{"compound": "RbGaP", "space_group": "C2/m, #12", "method": "DD-RSH-CAM", "calculated widest DOS gap near the Fermi level EF [eV]": 1.222, "calculated energy gap between occupied and unoccupied states [eV]": 1.222}
{"compound": "Ru2CoPtAl4", "space_group": "Cmmm, #65", "system": "neutral Co-site vacancy, 32-atom cell, μi = μi(pure element)", "method": "DFT-PBEsol", "defect formation energy [eV]": 1.24}
{"compound": "Pd7SiAl8", "space_group": "I4/mmm, #139", "system": "near configuration", "method": "DFT-HSE06", "average DOS within approximately ±0.4 eV of the Fermi level [states/eV per atom]": 0.215}
{"compound": "Mn4AlSnC2", "space_group": "P-6m2, #187", "system": "neutral C-site vacancy, 32-atom cell, μi = μi(pure element)", "method": "DFT-PBEsol", "remark": "not the ground state", "defect formation energy [eV]": 1.48}